Compound  Symmetry  System  Theory  Remark  Result  expt.
rhombohedral AlScY₂O₆  No. 146  neutral Sc on the Y site (site 2 of 2), 40-site supercell, all Δμ = 0 relative to the elemental phases  DFT-r2SCAN  -  formation energy E_f 0.53 eV  -
Cs2SnI6  Fm-3m  (111) surface, 6.7 Å film  DFT-r2SCAN  -  ionization potential 5.94 eV  Cs2SnI6 (Fm-3m): ionisation energy = 5.92 eV (approximate value, X-ray photoelectron spectroscopy)
monoclinic ReNa₅O₆  No. 12  neutral Na-site vacancy (site 3 of 3), 36-site supercell, all Δμ = 0 relative to the elemental phases  DFT-PBE  -  formation energy E_f 3.59 eV  -
rhombohedral CrTiC₂ (112̄0) surface  No. 166  film thickness 5.9 Å  RPBE  doubtful: it includes the strain energy of another functional's geometry  surface energy γ 2.58 J/m²  -